DFT results

At the r2SCAN+rVV10 level, a Ge$_2$Sb$_2$Te$_5$(0001) (P$\bar{3}$m1)/UO$_2$F$_2$(0001) (R$\bar{3}$m) junction shows a work of separation of 0.31 J/m2, a shortest interatomic distance across the interface of 3.50 Å and an interface dipole potential of -1.90 eV.